* Bi at the fcc Au Σ5 (310)[001] symmetric tilt GB, one impurity atom per 0.54 nm²: r2SCAN (remark: not checked against measurements) free-surface segregation energy, ΔE_seg^FS, relative to substitutional solute in bulk Au, for the lowest-energy site on either fracture surface (negative = segregation favored) -1.69 eV